Computed values

Task: estimate the ωB97M-V//ωB97X-D3(BJ) result for the gas-phase reaction Mo(N(CH3)2)4 + Si(OH)(NH2)3 → Mo(OSi(NH2)3)(N(CH3)2)3 + HN(CH3)2 (second reactant: a molecular model of a silanol on nitride; surface modeled: silicon nitride) (remark: not checked against measurements).
Answer: enthalpy of activation at 298 K (singlet pathway, from separated reactants) -13.1 kJ/mol